Calculated properties

formula; symmetry; case; theory; remark; result
BaPr2ZnS5; I4/mcm; 300 K; DFT-r2SCAN; -; "phonon thermal conductivity along the a axis 1.4 W/m-K; κL,b 1.4 W/m-K; LTC along the c-axis 1.3 W/m-K"
Cr2TiO5; Cmcm; 600 K; r2SCAN+U; -; "lattice thermal conductivity 13 W/m-K; phonon thermal conductivity of the isotopically pure crystal 13 W/m-K; lattice thermal conductivity including grain-boundary scattering (100 nm grains) 8.2 W/m-K; thermal diffusivity due to phonons 3.9 mm²/s; isochoric heat capacity Cv 3.41 MJ/(m³ K); heat-capacity-weighted anharmonic phonon linewidth as a percentage of frequency 2.2"
Cr2SeS3; P3m1; 300 K; r2SCAN+rVV10; -; "lattice thermal conductivity 36 W/m-K; phonon thermal conductivity of the isotopically pure crystal 38 W/m-K; lattice thermal conductivity including grain-boundary scattering (100 nm grains) 18 W/m-K; thermal diffusivity due to phonons 18 mm²/s; isochoric heat capacity Cv 2.03 MJ/(m³ K); heat-capacity-weighted anharmonic phonon linewidth as a percentage of frequency 0.40"
YTa7O19; P-6c2; at 300 K; DFT-r2SCAN; -; "lattice thermal conductivity 2.1 W/m-K; phonon thermal conductivity of the isotopically pure crystal 2.2 W/m-K; lattice thermal conductivity including grain-boundary scattering (100 nm grains) 1.7 W/m-K; thermal diffusivity due to phonons 0.86 mm²/s; isochoric heat capacity Cv 2.51 MJ/(m³ K); heat-capacity-weighted anharmonic phonon linewidth as a percentage of frequency 4.5"
Ga4CO4; Cmc21; at 300 K; DFT-r2SCAN; -; "phonon thermal conductivity along the a axis 24 W/m-K; κL,b 14 W/m-K; LTC along the c-axis 18 W/m-K"
BaGaSnH; P3m1; 300 K; DFT-r2SCAN; -; "lattice thermal conductivity 7.4 W/m-K; phonon thermal conductivity of the isotopically pure crystal 7.6 W/m-K; lattice thermal conductivity including grain-boundary scattering (100 nm grains) 5.2 W/m-K; thermal diffusivity due to phonons 5.4 mm²/s; isochoric heat capacity Cv 1.36 MJ/(m³ K); heat-capacity-weighted anharmonic phonon linewidth as a percentage of frequency 0.80"
GaSe; P-6m2; at 600 K; r2SCAN+rVV10; -; "phonon thermal conductivity along the a axis 12 W/m-K; κL,b 12 W/m-K; LTC along the c-axis 0.83 W/m-K"
alpha-Ce2S3; Pnma; 600 K; DFT-r2SCAN; -; "lattice thermal conductivity 1.3 W/m-K; phonon thermal conductivity of the isotopically pure crystal 1.3 W/m-K; lattice thermal conductivity including grain-boundary scattering (100 nm grains) 1.1 W/m-K; thermal diffusivity due to phonons 0.75 mm²/s; isochoric heat capacity Cv 1.68 MJ/(m³ K); heat-capacity-weighted anharmonic phonon linewidth as a percentage of frequency 4.3"
Ba2CeSbO6; C2/m; 300 K; r2SCAN+U; -; "phonon thermal conductivity along the a axis 1.7 W/m-K; κL,b 1.7 W/m-K; LTC along the c-axis 1.8 W/m-K"
NiPdS4; C2/c; at 300 K; r2SCAN+rVV10; -; "lattice thermal conductivity 6.1 W/m-K; phonon thermal conductivity of the isotopically pure crystal 6.1 W/m-K; lattice thermal conductivity including grain-boundary scattering (100 nm grains) 4.0 W/m-K; thermal diffusivity due to phonons 3.1 mm²/s; isochoric heat capacity Cv 1.97 MJ/(m³ K); heat-capacity-weighted anharmonic phonon linewidth as a percentage of frequency 2.0"
Bi3CoO7; Ama2; at 600 K; r2SCAN+U; -; "lattice thermal conductivity 1.4 W/m-K; phonon thermal conductivity of the isotopically pure crystal 1.4 W/m-K; lattice thermal conductivity including grain-boundary scattering (100 nm grains) 1.3 W/m-K; thermal diffusivity due to phonons 0.46 mm²/s; isochoric heat capacity Cv 2.97 MJ/(m³ K); heat-capacity-weighted anharmonic phonon linewidth as a percentage of frequency 7.6"
Cs4Mn2PdF12; I41/amd; at 300 K; r2SCAN+U; -; "phonon thermal conductivity along the a axis 0.79 W/m-K; κL,b 0.79 W/m-K; LTC along the c-axis 0.57 W/m-K"
3R-MoTe2; R3m; 600 K; r2SCAN+rVV10; -; "lattice thermal conductivity 8.9 W/m-K; phonon thermal conductivity of the isotopically pure crystal 9.1 W/m-K; lattice thermal conductivity including grain-boundary scattering (100 nm grains) 5.5 W/m-K; thermal diffusivity due to phonons 5.6 mm²/s; isochoric heat capacity Cv 1.58 MJ/(m³ K); heat-capacity-weighted anharmonic phonon linewidth as a percentage of frequency 0.89"
Zn2Mo3O8; P63mc; 600 K; r2SCAN+U; -; "phonon thermal conductivity along the a axis 5.5 W/m-K; κL,b 5.5 W/m-K; LTC along the c-axis 3.4 W/m-K"
Zr2RuPtSb2; I-42d; 600 K; DFT-r2SCAN; -; "phonon thermal conductivity along the a axis 5.7 W/m-K; κL,b 5.7 W/m-K; LTC along the c-axis 5.2 W/m-K"
CeSF; P4/nmm; 300 K; DFT-r2SCAN; -; "phonon thermal conductivity along the a axis 4.9 W/m-K; κL,b 4.9 W/m-K; LTC along the c-axis 4.3 W/m-K"
GaRuO4; P21/c; 600 K; DFT-r2SCAN; -; "lattice thermal conductivity 7.8 W/m-K; phonon thermal conductivity of the isotopically pure crystal 7.8 W/m-K; lattice thermal conductivity including grain-boundary scattering (100 nm grains) 5.9 W/m-K; thermal diffusivity due to phonons 2.1 mm²/s; isochoric heat capacity Cv 3.68 MJ/(m³ K); heat-capacity-weighted anharmonic phonon linewidth as a percentage of frequency 3.7"
Ca2NiPtO6; P21/c; 600 K; r2SCAN+U; "metallic, and in good metals electrons carry most of the heat; the lattice part leaves out scattering by electrons, so may be too high"; "phonon thermal conductivity along the a axis 1.9 W/m-K; κL,b 2.1 W/m-K; LTC along the c-axis 2.1 W/m-K"
InTaO4; C2/m; 300 K; DFT-r2SCAN; -; "lattice thermal conductivity 6.9 W/m-K; phonon thermal conductivity of the isotopically pure crystal 6.9 W/m-K; lattice thermal conductivity including grain-boundary scattering (100 nm grains) 4.5 W/m-K; thermal diffusivity due to phonons 3.1 mm²/s; isochoric heat capacity Cv 2.23 MJ/(m³ K); heat-capacity-weighted anharmonic phonon linewidth as a percentage of frequency 2.2"
FeCrV4O12; C2; 600 K; r2SCAN+U; -; "phonon thermal conductivity along the a axis 1.8 W/m-K; κL,b 2.1 W/m-K; LTC along the c-axis 2.6 W/m-K"
Ba3NiSn2O9; P-3m1; 300 K; r2SCAN+U; -; "lattice thermal conductivity 3.6 W/m-K; phonon thermal conductivity of the isotopically pure crystal 3.6 W/m-K; lattice thermal conductivity including grain-boundary scattering (100 nm grains) 2.8 W/m-K; thermal diffusivity due to phonons 1.4 mm²/s; isochoric heat capacity Cv 2.62 MJ/(m³ K); heat-capacity-weighted anharmonic phonon linewidth as a percentage of frequency 3.1"
LiYbP4O12; C2/c; 600 K; DFT-r2SCAN; -; "phonon thermal conductivity along the a axis 1.4 W/m-K; κL,b 1.5 W/m-K; LTC along the c-axis 1.2 W/m-K"
Ba2MgF6; P-3m1; 300 K; DFT-r2SCAN; -; "phonon thermal conductivity along the a axis 2.1 W/m-K; κL,b 2.1 W/m-K; LTC along the c-axis 2.4 W/m-K"
Ca2MnN3; C2/c; 600 K; DFT-r2SCAN; -; "phonon thermal conductivity along the a axis 1.5 W/m-K; κL,b 1.5 W/m-K; LTC along the c-axis 1.6 W/m-K"